First-principles data

Within r2SCAN on r2SCAN+rVV10 geometries, a freestanding (111)-oriented film of cubic ZrO₂ (P4̄3m, 5 cation layers thick) (NH substituted for O on both faces, 2 per face per 45 Å² cell) (remark: not checked against measurements; the film left that phase as it relaxed, and what it became depends on the search; the bare film was held to its symmetry) is found to have a substitution energy relative to the clean slab, per O replaced by NH, with NH₃ as reactant and H₂O as by-product (negative if exothermic) of 0.982 eV. Within one-shot HSE06 on r2SCAN+rVV10 orbitals and geometries, an unsupported 8-cation-layer (011) slab cleaved from ferroelectric o-HfO₂ (Pca21) (37 Å² surface cell with 1 × (3 O removed, 2 N substituted in) on each side, polar along [001]) (remark: not checked against measurements; includes the effect of the field from its faces' net charge; rough, as the bare film leaves this phase) is found to have a substitution energy relative to the bare film per 3 O replaced with 2 N, with NH₃ as reactant and H₂O as product (negative if favourable) of 4.803 eV. an unsupported 8-cation-layer (011) slab cleaved from ferroelectric o-Hf₀.₅Zr₀.₅O₂ (Pca21) (polar direction c, Hf/Zr/Hf/Zr plane sequence, 1×2 slab cell, O²⁻ addition (positive face) and removal (negative face), 1 of each per 75 Å² cell) was studied in LDA on r2SCAN+rVV10 geometries (remark: not checked against measurements; rough, as the bare film leaves this phase), where its per-pair energy of adding charges to the surfaces of the bare film (negative means energetically favourable) equals 2.311 eV.